formula	space group	theory	remark	ΔH_f [eV/atom]
Sn3Si5	R3m	LDA	doubtful: it includes the strain energy of another functional's geometry	0.17
Ge2BC2	I4/mmm	PBE	-	0.90
silver aluminate	P4/mmm	r²SCAN	doubtful: it includes the strain energy of another functional's geometry	-1.53
PbGe7	Pmm2	PBE	-	0.09